DFT results

When cuspidine-type Sr4Si2O7F2 is calculated with r2SCAN, the number of electrons in occupied 3p states per Si atom is 0.9, the barycentre of the filled part of the Si 3p band referenced to the valence band edge Ev is -3.18 eV, the number of electrons in occupied 2p states per O atom is 5.2, the barycentre of the filled part of the O 2p band referenced to the valence band edge Ev is -1.72 eV, the number of electrons in occupied 2p states per F atom is 5.8 and the barycentre of the filled part of the F 2p band referenced to the valence band edge Ev is -3.28 eV.

When C7H14MnO12 [No. 2] is calculated with r2SCAN+U+rVV10, the number of electrons in occupied 2p states per O atom is 4.8 and the barycentre of the filled part of the O 2p band referenced to the valence band edge Ev is -4.50 eV.

When Zr2FeNiSb2 [No. 122] is calculated with r2SCAN, the number of electrons in occupied 4d states per Zr atom is 3.2, the barycentre of the filled part of the Zr 4d band referenced to the valence band edge Ev is -2.11 eV, the number of electrons in occupied 3d states per Fe atom is 7.1, the barycentre of the filled part of the Fe 3d band referenced to the valence band edge Ev is -0.91 eV, the number of electrons in occupied 3d states per Ni atom is 8.9 and the barycentre of the filled part of the Ni 3d band referenced to the valence band edge Ev is -2.22 eV.

When ZrBr [R-3m] is calculated with r2SCAN+rVV10, the number of electrons in occupied 4d states per Zr atom is 2.9, the DOS-weighted average of E − EF over occupied Zr 4d states is -2.41 eV, the number of electrons in occupied 4p states per Br atom is 5.3 and the DOS-weighted average of E − EF over occupied Br 4p states is -5.75 eV.

We ran r2SCAN on Fe6Pd12Au [No. 148] and found that its number of electrons in occupied 3d states per Fe atom is 6.4, its DOS-weighted average of E − EF over occupied Fe 3d states is -3.60 eV, its number of electrons in occupied 4d states per Pd atom is 9.3, its DOS-weighted average of E − EF over occupied Pd 4d states is -3.10 eV, its number of electrons in occupied 5d states per Au atom is 9.7 and its DOS-weighted average of E − EF over occupied Au 5d states is -4.42 eV.

We ran r2SCAN on YAgSi [No. 11] and found that its number of electrons in occupied 4d states per Y atom is 2.1, its DOS-weighted average of E − EF over occupied Y 4d states is -2.67 eV, its number of electrons in occupied 4d states per Ag atom is 9.7, its DOS-weighted average of E − EF over occupied Ag 4d states is -5.58 eV, its number of electrons in occupied 3p states per Si atom is 3.4 and its DOS-weighted average of E − EF over occupied Si 3p states is -2.66 eV.

We ran r2SCAN on Nb5Ge3 [No. 140] and found that its number of electrons in occupied 4d states per Nb atom is 4.3, its DOS-weighted average of E − EF over occupied Nb 4d states is -2.56 eV, its number of electrons in occupied 4s states per Ge atom is 1.2, its DOS-weighted average of E − EF over occupied Ge 4s states is -9.86 eV, its number of electrons in occupied 4p states per Ge atom is 2.8 and its DOS-weighted average of E − EF over occupied Ge 4p states is -3.94 eV.

When MgRhIn [P42/mmc] is calculated with r2SCAN, the number of electrons in occupied 4d states per Rh atom is 8.6, the DOS-weighted average of E − EF over occupied Rh 4d states is -2.37 eV, the number of electrons in occupied 5s states per In atom is 1.4, the DOS-weighted average of E − EF over occupied In 5s states is -5.88 eV, the number of electrons in occupied 5p states per In atom is 2.3 and the DOS-weighted average of E − EF over occupied In 5p states is -2.77 eV.

When Zr2Ir9Zn [No. 123] is calculated with r2SCAN, the number of electrons in occupied 4d states per Zr atom is 3.1, the DOS-weighted average of E − EF over occupied Zr 4d states is -3.28 eV, the number of electrons in occupied 5d states per Ir atom is 7.9, the DOS-weighted average of E − EF over occupied Ir 5d states is -3.07 eV, the number of electrons in occupied 3d states per Zn atom is 10 and the DOS-weighted average of E − EF over occupied Zn 3d states is -7.17 eV.

We ran r2SCAN on NaSrP3O9 [No. 2] and found that its number of electrons in occupied 3p states per P atom is 1.1, its barycentre of the filled part of the P 3p band referenced to the valence band edge Ev is -5.35 eV, its number of electrons in occupied 2p states per O atom is 5.0 and its barycentre of the filled part of the O 2p band referenced to the valence band edge Ev is -2.54 eV.

We ran r2SCAN+rVV10 on RbAg2YCl6 [No. 146] and found that its number of electrons in occupied 4p states per Rb atom is 6.0, its barycentre of the filled part of the Rb 4p band referenced to the valence band edge Ev is -9.84 eV, its number of electrons in occupied 4d states per Ag atom is 9.9, its barycentre of the filled part of the Ag 4d band referenced to the valence band edge Ev is -1.95 eV, its number of electrons in occupied 4d states per Y atom is 1.6 and its number of electrons in occupied 3p states per Cl atom is 5.6.

We ran r2SCAN on Y2RhAgC [No. 123] and found that its number of electrons in occupied 4d states per Y atom is 2.0, its DOS-weighted average of E − EF over occupied Y 4d states is -2.48 eV, its number of electrons in occupied 4d states per Rh atom is 8.0, its DOS-weighted average of E − EF over occupied Rh 4d states is -3.15 eV, its number of electrons in occupied 4d states per Ag atom is 9.8 and its DOS-weighted average of E − EF over occupied Ag 4d states is -5.15 eV.

We ran r2SCAN+rVV10 on K2AgPSe4 [No. 70] and found that its number of electrons in occupied 3p states per K atom is 6.0, its barycentre of the filled part of the K 3p band referenced to the valence band edge Ev is -13.60 eV, its number of electrons in occupied 4d states per Ag atom is 9.9, its barycentre of the filled part of the Ag 4d band referenced to the valence band edge Ev is -3.19 eV, its number of electrons in occupied 3p states per P atom is 3.0 and its number of electrons in occupied 4p states per Se atom is 4.7.

We ran r2SCAN+U on AlCrV2O6 [No. 146] and found that its number of electrons in occupied 3p states per Al atom is 0.6, its barycentre of the filled part of the Al 3p band referenced to the valence band edge Ev is -6.05 eV, its number of electrons in occupied 3d states per Cr atom is 4.1, its barycentre of the filled part of the Cr 3d band referenced to the valence band edge Ev is -3.27 eV, its number of electrons in occupied 3d states per V atom is 3.1 and its barycentre of the filled part of the V 3d band referenced to the valence band edge Ev is -2.48 eV.

We ran r2SCAN on CdZnO2 [Cm] and found that its number of electrons in occupied 4d states per Cd atom is 9.9, its barycentre of the filled part of the Cd 4d band referenced to the valence band edge Ev is -7.07 eV, its number of electrons in occupied 3d states per Zn atom is 9.9, its barycentre of the filled part of the Zn 3d band referenced to the valence band edge Ev is -4.81 eV, its number of electrons in occupied 2p states per O atom is 5.3 and its barycentre of the filled part of the O 2p band referenced to the valence band edge Ev is -2.59 eV.

When CaPdZn2Ga [No. 44] is calculated with r2SCAN, the number of electrons in occupied 4d states per Pd atom is 9.5, the DOS-weighted average of E − EF over occupied Pd 4d states is -3.18 eV, the number of electrons in occupied 3d states per Zn atom is 10, the DOS-weighted average of E − EF over occupied Zn 3d states is -7.48 eV, the number of electrons in occupied 4s states per Ga atom is 1.5 and the DOS-weighted average of E − EF over occupied Ga 4s states is -6.53 eV.